{"formula": "NaFe₂IO₆", "sg": "R3, No. 146", "xc": "PBEsol", "remark": "without LO-TO splitting", "highest phonon wavenumber at q = 0 (without LO–TO splitting) [cm^-1]": 639}
{"formula": "SrMg2InSn", "sg": "I4mm", "case": "+5.4% shear strain between [110] and [001]", "xc": "PBEsol", "remark": "without LO-TO splitting", "highest phonon wavenumber at q = 0 (without LO–TO splitting) [cm^-1]": 238}
{"formula": "YPd", "sg": "Cmcm, No. 63", "case": "+2.4% uniaxial strain along [010]", "xc": "HSE03", "remark": "without LO-TO splitting", "highest phonon wavenumber at q = 0 (without LO–TO splitting) [cm^-1]": 157}
{"formula": "Lu₂AsBi", "sg": "R3̄m, No. 166", "case": "+1.2% biaxial strain in the (0001) plane", "xc": "HISS", "remark": "without LO-TO splitting", "highest phonon wavenumber at q = 0 (without LO–TO splitting) [cm^-1]": 162}